Computed values

Within WC, a two-dimensional crystal of TiPtSeS2Te (remark: doubtful: it includes the strain energy of another functional's geometry) is found to have a formation energy of -0.72 eV/atom.
Within PBEsol, cubic La4Pt4BiSb3 in No. 215 is found to have a transverse speed of sound in a polycrystal of 1.823 km/s and an elastic Debye temperature of 205.5 K.
the monoclinic Cr2AlAs(100) surface in No. 4 (4.7 Å thick film) was studied in PBE (remark: doubtful: it includes the strain energy of another functional's geometry), where its surface energy equals 1.33 J/m2.
orthorhombic WTiO4 in No. 47 was studied in SCAN, where its density of states within about 0.4 eV of the Fermi level equals 0.446 states/eV per atom.
Within PBE, the rhombohedral ordered Ge0.5Si0.5C(11-20) surface in No. 160 (6.4 Å thick film) is found to have a mean distance to the nearest neighbour of 1.703 Å, a distance between the film's outermost nuclei of 5.222 Å and a shortest distance between two atoms of 1.337 Å.
tetragonal ordered Ba0.5Sr1.5ZrSnO6 in No. 107 was studied in r2SCAN (remark: doubtful: the cell and its end members may not have kept one structure), where its energy of mixing from Ba2ZrSnO6 and Sr2ZrSnO6 in the P4/mmm structure equals 0.751 meV/atom.
the hcp Pt(11-20) surface in No. 194 (8.3 Å thick film) was studied in RPBE, where its density of states within about 0.2 eV of the Fermi level equals 2.155 states/eV per atom.
monoclinic Au5Ag in No. 12 was studied in PBE, where its volume equals 17.9 Å³/atom.
In experiments on CdSe (P63mc), the electron affinity is 4.95 eV (approximate value). Within LDA, the (10-10) surface plane of cadmoselite (CdSe) (14.8 Å thick film) is found to have an electron affinity of 4.87 eV.
the trigonal Co2GaAl2(11-20) surface in No. 156 (4.0 Å thick film) was studied in PBE, where its work function equals 4.27 eV.
Within PET-OMat-S (machine-learned potential), rhombohedral Au4Ag in No. 166 is found to have a lowest optical phonon at the zone centre (negative if imaginary) of 25.30 cm⁻¹.
In_Al (q = 0) (site 1 of 2) in monoclinic ordered In0.4Ga0.2Al0.4Sb in No. 8 (supercell of 30 atoms) was studied in PBE, where its mean outward shift of the defect site's first shell of neighbours equals 0.125 Å and its largest shift of a host atom equals 0.144 Å.